We ran HSE06+D3(BJ) on V_O+H near the a-Al2O3/SnO(001) interface (at a depth of 2.7 Å in the SnO from interface 1) (remark: one site in one model; includes a wider rearrangement of the stack; the passivant doesn't stay bonded at the defect; an unsure charge correction; its depth differs with its charge; not checked against measurements) and found that its E_pass (vs. H2 molecules, EF at SnO midgap, exothermic if negative) is -0.82 eV.
When complex of one oxygen vacancy and 2 hydrogen atoms near the a-HfO2/a-SiO2 interface (distance from interface 1 into the amorphous HfO2: 2.7 Å) is calculated with HISS (remark: one site in one model; includes a wider rearrangement of the stack; a lower structure may be missing; not checked against measurements), the DFT reaction energy of passivation against H2 molecules, EF at mid-gap in amorphous HfO2 (negative values exothermic) is -0.39 eV.
When the V_SiH_2 complex near the SiO2/Si(001) interface (model 2) (distance from interface 1 into the Si: 2.7 Å) is calculated with HISS (remark: one site in one model; includes a wider rearrangement of the stack; not checked against measurements), the energy of passivation with H2 molecules as the source or sink of atoms (EF midway between the Si VBM and CBM, negative if exothermic) is -1.80 eV.
We ran DFT-HSE06 on B on Si's site with added H near the interface of pseudomorphic Si0.75Ge0.25 on Si(001) (at a depth of 0.7 Å in the Si0.75Ge0.25 from interface 1) (remark: one site in one model; not checked against measurements) and found that its E_pass (vs. H2 molecules, EF at Si0.75Ge0.25 midgap, exothermic if negative) is 0.68 eV.
We ran HISS on a Ga vacancy with added 3 H near the interface of Si3N4 on the polar faces of Al0.25Ga0.75N (interface 1: metal-face Al0.25Ga0.75N(0001)/Si3N4, 3.2 Å into Al0.25Ga0.75N) (remark: one site in one model; not checked against measurements) and found that its E_pass (vs. H2 molecules, EF at Al0.25Ga0.75N midgap, exothermic if negative) is -7.19 eV.
When a complex of one oxygen vacancy and 2 hydrogen atoms near the interface of SiO2 on GaN(1-100) (distance from interface 1 into the amorphous SiO2: 0.7 Å) is calculated with HISS (remark: one site in one model; includes a wider rearrangement of the stack; not checked against measurements), the E_pass (vs. H2 molecules, EF at GaN midgap, exothermic if negative) is -1.20 eV.
We ran DFT-r2SCAN on Si-site N complexed with H in the vicinity of the Si(001)–Si4O5N2 interface (distance from interface 1 into the Si: 3.9 Å) (remark: one site in one model; not checked against measurements) and found that its energy of passivation with H2 molecules as the source or sink of atoms (EF midway between the Si VBM and CBM, negative if exothermic) is -0.86 eV.